Computed values

When a Ga atom (neighbours O at 1.80, 1.86 and 1.88 Å; H at 1.64 Å; nearest metal Zn at 2.98 Å; 1.64 Å from the defect) at an O vacancy holding two H (charge +2; as one H on metal and a hydroxyl; the missing O was bonded to 2 Ga and 1 Zn; nearest metals Ga at 1.7 Å, Ga at 1.9 Å, In at 4.0 Å, Ga at 4.0 Å and Zn at 4.2 Å) in low-density amorphous structure of InGaZnO4 at 5.24 grams per cubic centimetre is calculated with r²SCAN (remark: not checked against measurements; a learned potential made the glass; without the cell's charged background, about 0.2 eV higher per unit of positive charge; with the core hole its sign may differ), the initial-state Ga 1s core-level shift (CLS) from the mean Ga binding energy in the defect-free film is 0.32 eV and the initial-state ΔBE(Ga 1s) vs. the same atom without the defect is 0.71 eV.
When a Ga atom (neighbours O at 1.81, 1.84, 1.86 and 1.90 Å; nearest metal Zn at 2.83 Å) in a-Ga-Zn-O (cation ratio Ga:Zn = 2:1) (defect-free, melt-quenched sample 1) is calculated with r²SCAN (remark: not checked against measurements; a learned potential made the glass), the initial-state Ga 1s core-level shift (CLS) from the mean Ga binding energy in the defect-free film is -0.21 eV.
When a Ga atom (bonded to 4 O; 2.77 Å from the defect) at interstitial H (charge +1; as a hydroxyl; nearest metals Ga at 2.4 Å, Ga at 2.5 Å, Ga at 2.8 Å, Ga at 2.8 Å and In at 3.2 Å) in amorphous In-Ga-Zn oxide (In:Ga:Zn = 2:3:1) is calculated with r²SCAN (remark: not checked against measurements; a learned potential made the glass; without the cell's charged background, about 0.2 eV higher per unit of positive charge; with the core hole its sign may differ), the initial-state Ga 1s core-level shift (CLS) from the mean Ga binding energy in the defect-free film is -0.04 eV and the initial-state ΔBE(Ga 1s) vs. the same atom without the defect is 0.16 eV.
We ran r²SCAN on a Ga atom (bonded to 5 O; 2.50 Å from the defect) at an O vacancy holding two H (charge +2; as one H on metal and a hydroxyl; the missing O was bonded to 2 In and 1 Zn; nearest metals In at 1.9 Å, Zn at 2.3 Å, In at 2.6 Å, Ga at 2.9 Å and Ga at 3.3 Å) in a-In–Ga–Zn–O with cation ratio In:Ga:Zn = 3:2:1 (remark: not checked against measurements; a learned potential made the glass; without the cell's charged background, about 0.2 eV higher per unit of positive charge; with the core hole its sign may differ) and found that its initial-state Ga 1s core-level shift (CLS) from the mean Ga binding energy in the defect-free film is 0.47 eV and its initial-state ΔBE(Ga 1s) vs. the same atom without the defect is 0.62 eV.